Simulation summary

When SeI2O6 (C2/c, No. 15) is calculated with diffusion Monte Carlo on cohesion (with LDA's fixed nodes, against r²SCAN+rVV10), the change in cohesive energy on going from DFT to diffusion QMC is -0.27 eV/atom.
We ran diffusion Monte Carlo on cohesion (with LDA's fixed nodes, against r²SCAN) on ilmenite-type LiAsO3 (R-3) and found that its change in cohesive energy on going from DFT to diffusion QMC is 0.09 eV/atom.
We ran diffusion Monte Carlo on cohesion (with LDA's fixed nodes, against r²SCAN) on B2O3 (Cc, No. 9) and found that its change in cohesive energy on going from DFT to diffusion QMC is -0.01 eV/atom.
We ran diffusion Monte Carlo on cohesion (with LDA's fixed nodes, against r²SCAN+rVV10) on TeSeO4 (P2_1, No. 4) and found that its change in cohesive energy on going from DFT to diffusion QMC is -0.29 eV/atom.
We ran diffusion Monte Carlo on cohesion (with LDA's fixed nodes, against r²SCAN) on Ba2PI (R-3m) and found that its change in cohesive energy on going from DFT to diffusion QMC is -0.01 eV/atom.
When 3C-SiC is calculated with diffusion Monte Carlo on cohesion (with LDA's fixed nodes, against r²SCAN), the change in cohesive energy on going from DFT to diffusion QMC is 0.03 eV/atom.
We ran diffusion Monte Carlo on cohesion (with LDA's fixed nodes, against r²SCAN) on MgBe2P2 (P-3m1, No. 164) and found that its change in cohesive energy on going from DFT to diffusion QMC is -0.26 eV/atom.
We ran diffusion Monte Carlo on cohesion (with LDA's fixed nodes, against r²SCAN+rVV10) on 1T-ZrS2 and found that its change in cohesive energy on going from DFT to diffusion QMC is -0.16 eV/atom.
When Cs12C2Te5 (P-62m, No. 189) is calculated with diffusion Monte Carlo on cohesion (with LDA's fixed nodes, against r²SCAN), the change in cohesive energy on going from DFT to diffusion QMC is 0.11 eV/atom.
We ran diffusion Monte Carlo on cohesion (with LDA's fixed nodes, against r²SCAN) on Ca2MgBe6Al3P9 (P63) and found that its change in cohesive energy on going from DFT to diffusion QMC is -0.19 eV/atom.
We ran diffusion Monte Carlo on cohesion (with LDA's fixed nodes, against r²SCAN) on PI3 (P6_3, No. 173) and found that its change in cohesive energy on going from DFT to diffusion QMC is -0.04 eV/atom.
When Na2BaBeI6 (Cmc2_1, No. 36) is calculated with diffusion Monte Carlo on cohesion (with LDA's fixed nodes, against r²SCAN), the change in cohesive energy on going from DFT to diffusion QMC is 0.05 eV/atom.